First-principles data

DFT-PBEsol predicts that Ti2VAlC2 (space group P3m1) (on the lattice of Ti2NbAlC2) (remark: doubtful) has an electrical resistivity at 300 K of 42.5 μΩ-cm. DFT-r2SCAN gives TiCuAl6 (space group Fm-3m) an electrical resistivity at 300 K of 9.4 μΩ-cm. DFT-r2SCAN predicts that Au2Ga2Sn (space group P-3m1) has an electrical resistivity at 300 K of 19.2 μΩ-cm. DFT-r2SCAN predicts that Pd2Te2SeS (space group Pm) has an electrical resistivity at 300 K of 35.6 μΩ-cm.